NaMo₃Se₃ in P6₃/m, (112̄0) in-plane biaxial strain of -1.5%
functional: GGA-PBE
mean atomic volume: 21 Å3/atom

Ga₃P₂As in Imm2
functional: GGA-PBEsol
mean atomic volume: 21 Å3/atom